We ran DFT-HSE06 on ordered Rb<sub>0.5</sub>Li<sub>1.5</sub>Se [#12] and found that its theoretical minimum direct band gap is 3.56 eV.